Simulation summary

CdMn$_2$Ge (space group I4mm)
functional: PBEsol
bulk modulus B$_0$: 140 GPa

La$_2$Ag$_2$SiZn (space group P3m1)
functional: PET-OMat-S (machine-learned potential)
bulk modulus B$_0$: 62 GPa

HgCd$_2$SeTe$_2$ (space group C2)
functional: PBEsol
bulk modulus B$_0$: 38 GPa

Bi$_2$TiZr$_3$P$_2$ (space group P3m1)
functional: SevenNet-l3i5 (machine-learned potential)
bulk modulus B$_0$: 102 GPa

Pt$_2$Ta (space group I4/mmm)
functional: MACE-MPA-0 (machine-learned potential)
bulk modulus B$_0$: 261 GPa

ordered ZrS$_{1.5}$Se$_{0.5}$ (space group P$\bar{3}$m1)
functional: rVV10
bulk modulus B$_0$: 38 GPa

Hf2Pt3Al (space group R-3m)
functional: PBEsol
bulk modulus B$_0$: 213 GPa

AgNb$_2$ (space group Fmmm)
functional: HSE06
bulk modulus B$_0$: 147 GPa